1. h-boron nitride, B_N–B_N complex, at the measured lattice, charge -1, spin 1/2, about Cs symmetry, nucleus: N with 3 B at 1.46 to 1.51 Å, 2.74 Å from the atom with the most spin, mean of 2 alike: DD-PBE0 on HSE06 geometries isotropic ¹⁴N hyperfine coupling a 0.60 MHz, axial ¹⁴N hyperfine coupling b (A∥ = a + 2b) 0.57 MHz, quadrupole coupling eQVzz/h of ¹⁴N -0.30 MHz, net spin on the atom (in its Voronoi cell) 0.010 electrons